First-principles data

formula, system, method, remark, result
Al(N(CH3)2)3 adsorbed on Al/Sc-terminated Al3Sc(111), -, rev-vdW-DF2, -, zero-point energy change on adsorption 0.01 eV; net Bader charge on the adsorbate -0.54 e; work function change on adsorption (one adsorbate per 2.03 nm²) -0.43 eV; highest harmonic wavenumber of the adsorbate 3029 cm-1
"SiH3OCH(CH2N(CH3)2)(CH3) surface species on (100)-oriented, Ni-terminated delta-Ni2Si (axes chosen so that b < a < c)", -, rev-vdW-DF2, "some starts fell apart, so it may be short-lived", zero-point energy change on adsorption -0.01 eV; net Bader charge on the adsorbate 0.06 e; work function change on adsorption (one adsorbate per 1.05 nm²) -0.81 eV; highest harmonic wavenumber of the adsorbate 3100 cm-1
cyclo-CH2CH2CH2CHCH adsorption structure on Ru(10-15), -, rev-vdW-DF2, -, zero-point energy change on adsorption -0.03 eV; net Bader charge on the adsorbate -0.19 e; work function change on adsorption (one adsorbate per 1.35 nm²) -0.58 eV; highest harmonic wavenumber of the adsorbate 3028 cm-1
CH3CH(CH3)NH2 adsorbed on the Rh (111) facet, -, rev-vdW-DF2, -, zero-point energy change on adsorption 0.05 eV; net Bader charge on the adsorbate 0.18 e; work function change on adsorption (one adsorbate per 1.01 nm²) -1.21 eV; highest harmonic wavenumber of the adsorbate 3366 cm-1
Si2Cl6 on tetragonal MoSi2(112) with Si termination, -, rev-vdW-DF2, -, zero-point energy change on adsorption 0.02 eV; net Bader charge on the adsorbate -0.08 e; work function change on adsorption (one adsorbate per 1.24 nm²) -0.10 eV; highest harmonic wavenumber of the adsorbate 584 cm-1
AlI3/NiAl(110) with mixed Al/Ni termination, -, rev-vdW-DF2, -, zero-point energy change on adsorption 0.01 eV; net Bader charge on the adsorbate 0.01 e; work function change on adsorption (one adsorbate per 0.94 nm²) 0.08 eV; highest harmonic wavenumber of the adsorbate 314 cm-1
MoO2F2 adsorbed on the Mo (321) facet, -, rev-vdW-DF2, "some starts fell apart, so it may be short-lived", zero-point energy change on adsorption 0 eV; net Bader charge on the adsorbate -2.27 e; work function change on adsorption (one adsorbate per 1.11 nm²) 0.22 eV; highest harmonic wavenumber of the adsorbate 530 cm-1
CH3F/TiN(100) with mixed N/Ti termination, -, rev-vdW-DF2, -, zero-point energy change on adsorption 0.03 eV; net Bader charge on the adsorbate -0.04 e; work function change on adsorption (one adsorbate per 1.07 nm²) -0.46 eV; highest harmonic wavenumber of the adsorbate 3058 cm-1
SiF2I2 adsorbed on Si-terminated IrSi(011) (axes b < a < c), -, rev-vdW-DF2, -, zero-point energy change on adsorption 0.01 eV; net Bader charge on the adsorbate 0.06 e; work function change on adsorption (one adsorbate per 1.57 nm²) -0.08 eV; highest harmonic wavenumber of the adsorbate 912 cm-1
MoI4 adsorbed on Si-terminated Mo5Si3(110), -, rev-vdW-DF2, "some starts fell apart, so it may be short-lived", zero-point energy change on adsorption 0.02 eV; net Bader charge on the adsorbate -0.73 e; work function change on adsorption (one adsorbate per 1.01 nm²) 0.22 eV; highest harmonic wavenumber of the adsorbate 242 cm-1
CH2CCH2 adsorbed on the (111) facet of NiSi2 with Si as the terminating layer, -, rev-vdW-DF2, -, zero-point energy change on adsorption 0.09 eV; net Bader charge on the adsorbate -1.77 e; work function change on adsorption (one adsorbate per 1.15 nm²) -0.32 eV; highest harmonic wavenumber of the adsorbate 2989 cm-1
SiF3I on tetragonal WSi2(112) with Si termination, -, rev-vdW-DF2, -, zero-point energy change on adsorption 0.02 eV; net Bader charge on the adsorbate -0.04 e; work function change on adsorption (one adsorbate per 1.24 nm²) 0.09 eV; highest harmonic wavenumber of the adsorbate 942 cm-1
CH3 adsorbed on Si-terminated CoSi2(111), -, rev-vdW-DF2, -, zero-point energy change on adsorption 0.17 eV; net Bader charge on the adsorbate -0.59 e; work function change on adsorption (one adsorbate per 1.12 nm²) -0.21 eV; highest harmonic wavenumber of the adsorbate 3021 cm-1
SiHI3 adsorbed on Si/Ti-terminated C54-TiSi2(131) (axes a < b < c), -, rev-vdW-DF2, "an adsorbate has partly split; some starts fell apart, so it may be short-lived", zero-point energy change on adsorption -0.03 eV; net Bader charge on the adsorbate -0.97 e; work function change on adsorption (one adsorbate per 1.11 nm²) 0.17 eV; highest harmonic wavenumber of the adsorbate 2086 cm-1
CH2CCH2 adsorbed on the Cu (111) facet, -, rev-vdW-DF2, -, zero-point energy change on adsorption 0.03 eV; net Bader charge on the adsorbate -0.48 e; work function change on adsorption (one adsorbate per 0.9 nm²) -0.32 eV; highest harmonic wavenumber of the adsorbate 3044 cm-1
Hacac adsorbed on Ru/Si-terminated CsCl-type RuSi(110), Hacac: acetylacetone (enol), rev-vdW-DF2, -, zero-point energy change on adsorption 0.03 eV; net Bader charge on the adsorbate -0.81 e; work function change on adsorption (one adsorbate per 0.97 nm²) -0.68 eV; highest harmonic wavenumber of the adsorbate 3042 cm-1